Computed values

- Sm6O6TeS2 (P-31m): DFT (PBEsol) E_f -2.8 eV/atom